| Compound | Symmetry | System | Functional | Remark | Result |
|---|---|---|---|---|---|
| AlB2-type TiB<sub>2</sub> | #191 | substitutional Pt on the Ti site (Pt<sub>Ti</sub>), substitution level 1/8 | HSE | - | substitutional energy 5.64 eV |
| trigonal Cr<sub>2</sub>Nb<sub>2</sub>C<sub>3</sub>Si | #156 | substitutional Sn on the Si site (Sn<sub>Si</sub>) (12-fold site), 25% Sn doping | mBEEF | - | electronic density of states near the Fermi level (within about 0.4 eV) 0.410 states/eV per atom; spin polarization near E<sub>F</sub> 20.12 %; total spin magnetic moment of the cell 17.63 Bohr magnetons; largest atomic spin magnetic moment 2.454 Bohr magnetons |
| hexagonal Nb<sub>4</sub>GaC<sub>3</sub> | #194 | substitutional P on the C site (P<sub>C</sub>) (site 1 of 2), 16.7% P doping | r²SCAN | - | electronic density of states near the Fermi level (within about 0.4 eV) 0.382 states/eV per atom |
| triclinic Pb<sub>3</sub>CdSn<sub>2</sub>Se<sub>6</sub> | #1 | substitutional Ga on the Pb site (Ga<sub>Pb</sub>) (site 1 of 3), substitution level 1/6 | rev-vdW-DF2 | - | calculated gap between the highest occupied and lowest unoccupied levels 0.000 eV |
| monoclinic KRuPb<sub>2</sub>O<sub>6</sub> | #14 | - | GGA-PBEsol | without LO-TO splitting | highest Γ-point phonon frequency 620 cm⁻¹ |
| monoclinic HgZn<sub>2</sub>Se<sub>3</sub> | #9 | (010)-oriented surface, 18.5 Å thin film | LDA | - | electron affinity 4.75 eV |
| monoclinic Nb<sub>5</sub>V | #12 | - | PET-MAD-S 1.6 (machine-learned potential) | without LO-TO splitting | highest Γ-point phonon frequency 214 cm⁻¹ |
| orthorhombic Au<sub>6</sub>Ag<sub>5</sub>In | #71 | - | HSE | doubtful: it includes the strain energy of another functional's geometry | formation energy from the elements -0.09 eV per atom |
| TiRu2Ni3Al4 | P4mm | (110) surface, 6.3 Å film | HSE12s | - | calculated electronic band gap 0.00 eV |
| orthorhombic Ag<sub>2</sub>HgGeS<sub>2</sub>Te<sub>2</sub> | #42 | - | GGA-PBEsol | - | formation energy from the elements -0.12 eV per atom |
| Mn2Zn5 | C2/c | (110) surface, 8.6 Å film | r2SCAN+rVV10 | not the ground state; doubtful | spin polarization near E<sub>F</sub> -28.61 % |
| LuAlB2O6 | R-3 | Cl substituting for O, 1 in 24 | r²SCAN | - | substitutional energy 6.86 eV |
| CeRh2Si2 | I4/mmm | Ir substituting for Rh, 1 in 10 | GGA-PBEsol | - | total spin magnetic moment of the cell 1.909 Bohr magnetons; largest atomic spin magnetic moment 0.337 Bohr magnetons; electronic density of states near the Fermi level (within about 0.4 eV) 1.667 states/eV per atom; spin polarization near E<sub>F</sub> 26.18 % |
| monoclinic CoNi<sub>4</sub> | #12 | - | MACE-MPA-0 (machine-learned potential) | - | G<sub>Hill</sub> 103.2 GPa; Young's modulus (Voigt–Reuss–Hill average) 267.1 GPa; VRH Poisson's ratio 0.294; longitudinal sound speed in the polycrystalline material 6.300 km/s; transverse acoustic velocity v<sub>T</sub> in polycrystalline form 3.403 km/s; Debye temperature (elastic) 509.3 K |
| orthorhombic Ba<sub>2</sub>Sc<sub>2</sub>O<sub>5</sub> | #55 | substitutional Pb on the Ba site (Pb<sub>Ba</sub>), substitution level 1/8 | r²SCAN | - | substitutional energy 4.00 eV |
| LaYN2 | P4/mmm | - | RPA@r2SCAN | - | ΔE<sub>mix</sub> vs. Fm-3m LaN and Fm-3m YN 102.5 meV per atom |
| monoclinic Zr<sub>2</sub>NbSe<sub>6</sub> | #12 | - | r2SCAN+D3(BJ) | - | electronic density of states near the Fermi level (within about 0.2 eV) 0.363 states/eV per atom |
| chalcopyrite MgSiN<sub>2</sub> | - | - | HSE | - | volume per atom 10.5 A^3/atom |
| cubic Co<sub>4</sub>N | #221 | substitutional C on the N site (C<sub>N</sub>), substitution level 1/8 | r²SCAN | - | substitutional energy 0.78 eV |
| trigonal Fe<sub>2</sub>Si | #164 | substitutional Ge on the Si site (Ge<sub>Si</sub>), substitution level 1/12 | BEEF-vdW | - | electronic density of states near the Fermi level (within about 0.4 eV) 0.637 states/eV per atom; spin polarization near E<sub>F</sub> 27.27 %; total spin magnetic moment of the cell 24.17 Bohr magnetons; largest atomic spin magnetic moment 2.559 Bohr magnetons |
| tetragonal GaAlAsSb | #115 | substitutional Si on the As site (Si<sub>As</sub>), substitution level 1/8 | r²SCAN | - | calculated largest energy gap near the Fermi level 0.696 eV; calculated gap between the highest occupied and lowest unoccupied levels 0.000 eV |
| CaLaS<sub>2</sub> | - | (110) surface slab, ≈12-Å-thick layer, film plane {100} in the underlying cubic frame, outermost Ca exchanged for Pb | r²SCAN | - | electronic density of states near the Fermi level (within about 0.2 eV) 0.578 states/eV per atom |
| LaIrO4 | P21/c | Ru substituting for Ir, 1 in 4 | r²SCAN | - | a-axis lattice constant 7.600 angstrom; unit cell dimension b 5.588 angstrom; lattice parameter c 7.676 angstrom; average of the 6 shortest interatomic distances from the doping site 1.956 angstrom; change in cell volume per atom 0.525 % |
| CoAsO4 | C2/m | sheet, 4 layers | rVV10 | - | electron affinity 6.20 eV |
| α-GeTe | R3m | Fe substituting for Ge, 3.7% Fe | r²SCAN | - | a-axis lattice constant 4.174 angstrom; lattice parameter c 11.15 angstrom; average of the 6 shortest interatomic distances from the doping site 2.973 angstrom; change in cell volume per atom 0.039 % |
| hexagonal Sc<sub>2</sub>SnN | #194 | neutral Sn self-interstitial (Sn<sub>i</sub>), 32 atoms/cell | GGA-PBEsol | - | electronic density of states near the Fermi level (within about 0.4 eV) 0.392 states/eV per atom |
| IrGaGe2 | Cmcm | (001) surface, 11.7 Å film | r2SCAN+SOC | - | electronic density of states near the Fermi level (within about 0.2 eV) 0.312 states/eV per atom |
| tetragonal Ag<sub>12</sub>CuIn<sub>3</sub> | #123 | neutral Ag vacancy (V<sub>Ag</sub>) (site 1 of 5), 32 atoms/cell | r²SCAN | - | mean radial shift ⟨Δr⟩ of the defect's first neighbours (negative if inward) -0.107 angstrom; maximum change in position of a host atom 0.168 angstrom |
| tetragonal ZrAl<sub>2</sub>Si | #139 | (100)-oriented surface, 3.8 Å thin film | MS-PBEl | - | vacuum work function 4.37 eV |
| tetragonal Ti<sub>3</sub>Nb<sub>2</sub>C<sub>2</sub>N<sub>3</sub> | #139 | (001)-oriented surface, 10.8 Å thin film | PET-OMAD-S (machine-learned potential) | - | surface energy per unit area 2.17 J m-2 |
| monoclinic TiSn<sub>2</sub>TaSe<sub>8</sub> | #12 | neutral Sn on the Se site (Sn<sub>Se</sub>) (site 3 of 4), 24-atom supercell, elemental reference states | optB88-vdW | doubtful: it includes the strain energy of another functional's geometry | ΔE<sub>f</sub> 0.88 eV |
| hexagonal TiPdAl | #194 | (10-10)-oriented surface, 11.5 Å thin film | MS-B86bl | - | vacuum work function 4.73 eV |